First-principles data

Ca<sub>2</sub>CoPt<sub>3</sub>Si<sub>4</sub> (space group P-4m2) | DFT-r2SCAN | mean Bader atomic volume of calcium 12.7 Å³ | mean Bader atomic volume of cobalt 14.6 Å³ | mean Bader atomic volume of platinum 25.7 Å³ | mean Bader atomic volume of silicon 12.9 Å³